Computed values

Q: What does PET-OMat-S (machine-learned potential) give for In₃AsSb₂ (#156)?
A: The cell volume per atom is 34 Å³/atom.

Task: estimate the revPBE+D3(BJ) result for cubic rubidium lead bromide (#221) (in the CsPbBr₃ lattice).
Answer: Voigt–Reuss–Hill shear modulus 8.76 GPa, Young's modulus (Voigt–Reuss–Hill average) 22.76 GPa, single-crystal elastic constant C11 47.47 GPa, single-crystal elastic constant C12 4.72 GPa and single-crystal elastic constant C44 4.33 GPa

Q: What does GGA-PBE give for ordered Mo₀.₅W₀.₅O₃ (#99) (-3.6% uniaxial strain parallel to [110]) (remark: doubtful: the cells may differ in a second way, such as a distortion that only some of them made, so their differences needn't come from the stated change)?
A: The avg. NN distance rNN is 1.797 Å and the maximum distance from O to its first-shell neighbors is 1.928 Å.

Task: estimate the LDA+SOC result for rock-salt lanthanum phosphide (#225).
Answer: calculated band-gap energy 0.0 eV